Crystal & Space group & System & Method & Lowest optical phonon at the zone centre (negative if imaginary) [cm⁻¹] \\
\hline
La$_4$Cd$_3$Ga & #166 & using the La$_4$Zn$_3$Ga cell parameters & PBEsol & 52.24 \\